DFT results

| compound | symmetry | system | functional | remark | result |
|---|---|---|---|---|---|
| Fe6BSiGe | P-6 | - | PBEsol+SOC | - | density of states within about 0.4 eV of the Fermi level 0.691 states/eV per atom; largest spin moment on one atom 2.196 μB; largest orbital moment on one atom, in size 0.051 μB |
| α-germanium nitride | - | Nb_Ge center (site 2 of 2), on 1 of 12 sublattice sites | B3PW91 | - | calculated widest gap near the Fermi level 2.236 eV; calculated gap between filled and empty levels 1.329 eV; net spin moment of the cell 1 μB; largest spin moment on one atom 0.703 μB |
| IrPTe | Pmn21 | (010) surface, 9.8 Å film | WC | - | calculated band gap 0.00 eV |
| La3HfSb5 | #193 | Zr_La center, on 1 of 12 sublattice sites | PBEsol | doubtful: the average over energy may be far from the value at the Fermi level itself, and can even change the other way | density of states within about 0.4 eV of the Fermi level 0.337 states/eV per atom |
| Cd4S3Se | C2/m | (010) surface, 5.8 Å film | PBEsol | - | density of states within about 0.2 eV of the Fermi level 0.349 states/eV per atom |
| SmTl | #221 | - | PBEsol | - | density of states within about 0.2 eV of the Fermi level 5.050 states/eV per atom; mean Fermi velocity 0.774 10⁵ m/s; spin polarisation near the Fermi level 88.39 %; largest spin moment on one atom 5.735 μB |
| Ag9Al2Sn | #123 | neutral Va_Ag center (site 3 of 4), supercell of 24 atoms | r2SCAN | - | mean outward shift of the defect site's first shell of neighbours -0.061 Å; largest shift of a host atom 0.105 Å |
| Ag2SiS3 | #36 | - | PBEsol | - | lowest optical phonon at the zone centre (negative if imaginary) 30.59 cm⁻¹ |
| ScPd7Ge2 | - | (100)-oriented film, about 8 Å thick, orientation given in the ordered crystal's axes, with nickel in place of the outermost palladium | HSE06 | doubtful: the cells may differ in a second way, such as a distortion that only some of them made, so their differences needn't come from the stated change | work function 4.34 eV |
| TaNbAsP | #1 | Si_P center (next to 2 Nb and 4 Ta), on 1 of 12 sublattice sites | PBEsol | - | substitution energy 1.53 eV |
| Ga7As5Sb2 | #44 | neutral Sb_As center (site 3 of 3), relative to the pure elements, supercell of 28 atoms | SevenNet-0+D3(BJ) (machine-learned potential) | - | formation energy 0.48 eV |
| La4Cu3S4O4 | #42 | neutral Va_O center (site 2 of 2), supercell of 30 atoms | r2SCAN+rVV10 | - | density of states within about 0.4 eV of the Fermi level 0.005 states/eV per atom |